Compound	Symmetry	System	Functional	Result
B3 C4 Gd4	No. 10	(11-1) face, GdBC-terminated, with Gd2BC2 beneath	r²SCAN	local magnetic moment of the topmost Gd atoms 6.95 μ_B
Mn3Ge5 (manganese germanide)	No. 118	(001) face, terminated by half a plane of MnGe2, with Mn beneath	r²SCAN	local magnetic moment of the topmost Mn atoms 3.90 μ_B